Simulation summary

Q: What does r2SCAN meta-GGA give for the (101) surface plane of ScY2N3 in Immm, #71 (outermost layer YN, subsurface ScN)?
A: The surface energy is 1.57 J/m².

Q: What does r2SCAN+U give for a neutral oxygen vacancy in Ti6Ba2O13 in C2/m, #12 (4i site at (0.13, 0, 0.62), O-rich conditions)?
A: The change of net moment is 2 μB.

Task: estimate the r2SCAN+rVV10 result for the (10-110) surface plane of GeSb2Se4 in R-3m, #166 (outermost layer Se, subsurface Sb).
Answer: surface energy 0.30 J/m²

Task: estimate the r2SCAN meta-GGA result for the (100) surface plane of ScY in Pmma, #51 (outermost layer ScY, subsurface ScY).
Answer: work function 3.59 eV

Q: What does r2SCAN meta-GGA give for the (001) surface plane of AuCuSe4 in P21/m, #11 (outermost layer Se, subsurface Cu)?
A: The tensile surface stress averaged over directions is -0.4 N/m.

Task: estimate the r2SCAN on a learned potential's paths result for Cu migration by the vacancy mechanism in Cu3Sn in P63/mmc (path: the easiest that leads in all three directions).
Answer: migration barrier in all three directions 1.08 eV

Q: What does HSE06 hybrid DFT give for a chlorine substitutional on oxygen in Hf2La2O7 pyrochlore (frac. coords [0.42, 0.12, 0.12], Wyckoff symbol 48f)?
A: The transition level above valence band (+1/-1) is 4.83 eV and the transition level below conduction band (+1/-1) is 1.16 eV.

Task: estimate the r2SCAN+rVV10 with HSE06 band edges result for interstitial oxygen in PdSeO3 in C2/m, #12 (remark: further charges may be stable).
Answer: zero phonon line (electron capture at charge +1) 1.53 eV, relaxation energy (electron capture at charge +1) 0.90 eV, emission peak if radiative (electron capture at charge +1) 0.63 eV and emission width at 300 K (electron capture at charge +1) 0.52 eV

Q: What does r2SCAN meta-GGA give for the (001) surface plane of RuRb2O4 in Pnma, #62 (outermost layer Rb, subsurface 2 O, from the bulk band edges)?
A: The ionization energy is 3.50 eV.

Task: estimate the HSE06 hybrid DFT result for Gd on Mg's site in ilmenite-type MgSnO3 in R-3 (remark: further charges may be stable; 4f levels left out).
Answer: transition level above valence band (+1/0) 4.47 eV and transition level below conduction band (+1/0) 0.04 eV

Q: What does r2SCAN meta-GGA give for a random mixed crystal of Fe0.75Cr0.25 in Im-3m, #229 (remark: One of its two starts of the spins gave no result, and may have been far lower, so its energies are only upper limits)?
A: The formation energy is 0.11 eV per atom.

Task: estimate the r2SCAN+rVV10 with HSE06 band edges result for a fluorine substitutional on sulfur in Ga2TeS2 in Cc, #9 (4a site at x = 0.19, y = 0.09, z = 0.61, growth conditions giving the lowest defect formation energy).
Answer: formation energy with Fermi level at valence band top (charge +1) -0.23 eV, formation energy with Fermi level at valence band top (charge 0) 1.46 eV and formation energy with Fermi level at valence band top (charge -1) 2.90 eV